Calculated properties

Compound	Space group	Case	Method	Work function [eV]
orthorhombic intermetallic La$_2$In	Pnma, no. 62	(001) surface, t$_{film}$ = 14.6 Å	DFT-HSE06	3.2
trigonal scandium zirconium nitride Sc$_2$ZrN$_3$	P$\bar{3}$m1, no. 164	(11$\bar{2}$0) surface, t$_{film}$ = 9.5 Å	DFT-HSE06	2.2